Calculated properties

We ran DFT (PBEsol) on the (100) surface plane of CsRbTlSb (space group Imm2) (4.6 Å film) and found that its ionization potential (IP) is 2.09 eV.
When a neutral P vacancy (site 1 of 6) in In2Ga5P6As (space group P1) (42-atom cell, from the pure elements) is calculated with r2SCAN meta-GGA, the ΔE<sub>f</sub> is 2.94 eV.
We ran optPBE-vdW on a K atom occupying a Ca lattice site (K<sub>Ca</sub>) in CaAl<sub>2</sub>S<sub>4</sub> (space group I422) (1 in 4) and found that its substitution energy E<sub>sub</sub> is 2.90 eV.
When Hf3Ir2CuAl3 (space group P-62m) is calculated with DFT (PBEsol) (remark: without LO-TO splitting), the highest Γ-point phonon frequency is 308 cm^-1.
When CrPt<sub>9</sub>Ga<sub>2</sub> (space group P4/mmm) is calculated with DFT (PBEsol), the DOS within ~0.4 eV of E<sub>F</sub> is 0.785 states/eV per atom, the spin polarization near E<sub>F</sub> is 35.72 % and the max. atomic spin moment m<sub>s</sub> is 2.437 μ_B.
We ran PET-OMat-S (machine-learned potential) on Bi substituting for Sb (next to 3 S and 3 Te) in Sb2S2Te (space group R3m) (1 in 14) (remark: doubtful: it includes the strain energy of another functional's geometry) and found that its substitution energy E<sub>sub</sub> is -0.57 eV.
We ran DFT-LDA on the (10-11) surface of YNi6Ge6 (space group P6/mmm) (11.5 Å film) (remark: doubtful: it includes the strain energy of another functional's geometry) and found that its surface energy γ is 1.58 J/m^2.
When the (0001) surface plane of NbW<sub>2</sub> (space group P-3m1) (11.0 Å film) is calculated with r2SCAN meta-GGA, the average nearest-neighbor distance is 2.648 Å, the film thickness t from the outermost nuclear positions is 9.840 Å and the shortest nearest-neighbor distance is 2.598 Å.
When the (11-20) surface plane of Ru<sub>2</sub>PtAg (space group R3m) (8.1 Å film) is calculated with DFT (PBEsol), the calculated E<sub>g</sub> is 0.00 eV.
We ran HISS+SOC on the (100) surface plane of Nb<sub>2</sub>Au (space group P4/nmm) (8.4 Å film) and found that its work function is 3.74 eV.
When a Ge atom occupying an In lattice site (Ge<sub>In</sub>) in TaNb<sub>6</sub>In (space group Pm-3) (1 in 4) is calculated with HSE06 hybrid DFT, the substitution energy E<sub>sub</sub> is -1.36 eV.
We ran r2SCAN meta-GGA on a Co atom occupying a Pd lattice site (Co<sub>Pd</sub>) in L12 VPd<sub>3</sub> (1 in 24) (remark: doubtful: the cells may differ in a second way, such as a distortion that only some of them made, so their differences needn't come from the stated change) and found that its substitution energy E<sub>sub</sub> is 0.59 eV.
When Hf<sub>4</sub>GeC<sub>2</sub>Bi (space group P-6m2) is calculated with HSE06 hybrid DFT, the DOS within ~0.2 eV of E<sub>F</sub> is 0.353 states/eV per atom.
We ran HSE06 hybrid DFT on a C atom occupying a B lattice site (C<sub>B</sub>) (site 1 of 2) in Ta<sub>2</sub>CrB<sub>6</sub> (space group P6/mmm) (1 in 24) and found that its DOS within ~0.4 eV of E<sub>F</sub> is 0.208 states/eV per atom, its spin polarization near E<sub>F</sub> is -1.19 %, its net spin magnetic moment per cell is 10.5 μ_B and its max. atomic spin moment m<sub>s</sub> is 2.826 μ_B.
When a (100) slab of V<sub>3</sub>Mo (about 9 Å thick ({100} on the underlying cubic axes), with Nb for the outermost V) is calculated with HSE06 hybrid DFT, the calculated E<sub>g</sub> is 0.00 eV.
We ran r2SCAN meta-GGA on the (010) surface plane of MgPb<sub>2</sub>SnSe<sub>4</sub> (space group C2/m) (8.3 Å film) and found that its surface energy γ is 0.27 J/m^2.
We ran BLYP on the (001) surface of MgCd2SSe2 (space group Immm) (11.7 Å film) and found that its ionization potential (IP) is 5.05 eV.
When neutral Li on the Si site (Li<sub>Si</sub>) in Li<sub>2</sub>SiO<sub>3</sub> (space group Cmc2<sub>1</sub>) (36-atom cell) is calculated with r2SCAN meta-GGA, the average outward movement of the atoms coordinating the defect site is 0.141 Å and the maximum host-atom displacement is 0.400 Å.
When Bi<sub>4</sub>P<sub>4</sub>Te<sub>3</sub>S (space group Pm) is calculated with HSE06 hybrid DFT, the calculated E<sub>g</sub> is 0.00 eV.
We ran DFT (PBEsol) on the (10-10) surface plane of MnFe (space group P-3m1) (6.3 Å film) (remark: doubtful) and found that its net spin moment is 0.24 μB per atom.
When Mg<sub>6</sub>Pt<sub>2</sub>Ag (space group P-3m1) is calculated with EAM (force field), the elastic constant C<sub>11</sub> is 133.1 GPa, the elastic constant C<sub>12</sub> is 58.01 GPa, the elastic constant C<sub>13</sub> is 29.09 GPa, the elastic constant C<sub>33</sub> is 101.9 GPa and the elastic constant C<sub>44</sub> is 17.93 GPa.
When Zr<sub>3</sub>Nb<sub>3</sub>Pt<sub>2</sub> (space group R32) is calculated with r²SCAN-L, the E<sub>form</sub> is -0.48 eV/atom.
We ran HSE06 hybrid DFT on the (110) surface plane of TiV<sub>2</sub>Cr (space group P4/mmm) (8.3 Å film) and found that its calculated E<sub>g</sub> is 0.00 eV.
When InGa<sub>2</sub>AlP<sub>4</sub> (space group P3m1) is calculated with HISS, the calculated E<sub>g</sub> is 2.21 eV.
When the (10-11) surface plane of LaV<sub>6</sub>Sn<sub>6</sub> (space group P6/mmm) (8.4 Å film) is calculated with r2SCAN meta-GGA, the work function is 4.46 eV.
We ran DFT (PBEsol) on the (110) surface of Y3RhPd2InSn2 (space group Amm2) (5.3 Å film) and found that its surface energy γ is 1.48 J/m^2.
We ran HISS on the (100) surface plane of Zn<sub>2</sub>GaNO<sub>2</sub> (space group Cmc2<sub>1</sub>) (9.6 Å film) and found that its calculated minimum direct energy gap is 3.692 eV.
In the lab, bulk CoPS (pyrite-type derivative, tetragonal) shows a band gap of 0.4 eV (298 K). We ran DFT (PBEsol) on the (010) surface plane of CoPS (space group Pmn2<sub>1</sub>) (13.1 Å film) and found that its calculated E<sub>g</sub> is 0.00 eV.
When Mn<sub>2</sub>Ga<sub>2</sub>Se<sub>5</sub> (space group P-3m1) is calculated with SevenNet-0 (machine-learned potential) (remark: not the ground state; doubtful: it includes the strain energy of another functional's geometry), the E<sub>form</sub> is -0.51 eV/atom.
When a Cs atom occupying a Sr lattice site (Cs<sub>Sr</sub>) (site 2 of 2) in Sr<sub>3</sub>Bi<sub>2</sub>S<sub>4</sub>Te<sub>2</sub> (space group R-3m) (1 in 9) is calculated with HSE06+D3(BJ), the calculated maximum bandgap in the neighbourhood of the Fermi energy is 1.075 eV and the max. atomic spin moment m<sub>s</sub> is 0.371 μ_B.
When a Ti atom occupying a Mn lattice site (Ti<sub>Mn</sub>) in MoMnFeAl (space group P4mm) (1 in 8) is calculated with r2SCAN meta-GGA, the DOS within ~0.4 eV of E<sub>F</sub> is 0.560 states/eV per atom.
We ran DFT (PBEsol) on CrRhPt<sub>4</sub> (space group Cm) and found that its net spin moment is 0.21 μB per atom.